{"formula": "Mg2AuAl3", "sg": "Cmcm", "xc": "r2SCAN", "share of sunlight that a flat surface absorbs [%]": 21, "plasmonic quality −ε1/ε2 at 300 nm": 1.88, "reflectance at 300 nm [%]": 76, "transmittance of daylight through a film 10 nm thick [%]": 15, "contrast of the reflectance between polarisations at 300 nm [points]": 4, "ratio of the second-greatest to the greatest of the three principal plasma energies": 0.95}
{"formula": "orthorhombic Sr2Pt", "sg": "Pnma, No. 62", "xc": "r2SCAN", "share of sunlight that a flat surface absorbs [%]": 45, "plasmonic quality −ε1/ε2 at 633 nm": 0.68, "reflectance at 633 nm [%]": 61, "transmittance of daylight through a film 10 nm thick [%]": 49, "contrast of the reflectance between polarisations at 633 nm [points]": 3, "mean ε2 of the transitions between bands from 800 to 2500 nm": 31.6}
{"formula": "tetragonal Li2InSn", "sg": "P4/mmm, No. 123", "xc": "r2SCAN+rVV10", "share of sunlight that a flat surface absorbs [%]": 15, "plasmonic quality −ε1/ε2 at 633 nm": 2.04, "reflectance at 633 nm [%]": 86, "transmittance of daylight through a film 10 nm thick [%]": 26, "contrast of the reflectance between polarisations at 633 nm [points]": 9}
{"formula": "tetragonal Mg9Pd2Pb", "sg": "P4/mmm, No. 123", "xc": "r2SCAN", "share of sunlight that a flat surface absorbs [%]": 21, "plasmonic quality −ε1/ε2 at 532 nm": 1.57, "reflectance at 532 nm [%]": 80, "transmittance of daylight through a film 10 nm thick [%]": 20}
{"formula": "trigonal MgPd2In2", "sg": "P-3m1, No. 164", "xc": "r2SCAN", "share of sunlight that a flat surface absorbs [%]": 35, "plasmonic quality −ε1/ε2 at 633 nm": 0.32, "reflectance at 633 nm [%]": 42, "transmittance of daylight through a film 10 nm thick [%]": 43}
{"formula": "IrO2", "sg": "P42/mnm", "xc": "r2SCAN", "share of sunlight that a flat surface absorbs [%]": 60, "transmittance of daylight through a film 200 nm thick [%]": 5}
{"formula": "trigonal NbTeSe", "sg": "P3m1, No. 156", "xc": "r2SCAN", "share of sunlight that a flat surface absorbs [%]": 57, "plasmonic quality −ε1/ε2 at 633 nm": 0.00, "reflectance at 633 nm [%]": 38, "transmittance of daylight through a film 10 nm thick [%]": 55, "contrast of the reflectance between polarisations at 633 nm [points]": 13, "ratio of the second-greatest to the greatest of the three principal plasma energies": 1}
{"formula": "LuHg3", "sg": "P63/mmc", "xc": "r2SCAN+rVV10", "share of sunlight that a flat surface absorbs [%]": 25, "plasmonic quality −ε1/ε2 at 633 nm": 1.30, "reflectance at 633 nm [%]": 77}
{"formula": "AuO2", "sg": "P42/mnm", "xc": "r2SCAN", "share of sunlight that a flat surface absorbs [%]": 48, "transmittance of daylight through a film 200 nm thick [%]": 0.0}
{"formula": "monoclinic Th2SeS2", "sg": "C2/m, No. 12", "xc": "r2SCAN", "share of sunlight that a flat surface absorbs [%]": 66, "transmittance of daylight through a film 200 nm thick [%]": 6}
{"formula": "tetragonal IST", "sg": "I4/mmm, No. 139", "xc": "r2SCAN+rVV10", "share of sunlight that a flat surface absorbs [%]": 41, "plasmonic quality −ε1/ε2 at 633 nm": 0.00, "reflectance at 633 nm [%]": 51, "transmittance of daylight through a film 10 nm thick [%]": 17, "contrast of the reflectance between polarisations at 633 nm [points]": 5, "ratio of the second-greatest to the greatest of the three principal plasma energies": 1}
{"formula": "cubic Laves phase CuBe2", "xc": "r2SCAN", "share of sunlight that a flat surface absorbs [%]": 41, "plasmonic quality −ε1/ε2 at 800 nm": 0.45, "reflectance at 800 nm [%]": 62, "transmittance of daylight through a film 10 nm thick [%]": 36}